Calculated properties

We ran rev-vdW-DF2 on NaInSe2 (R-3m) and found that its theoretical Eg is 1.02 eV.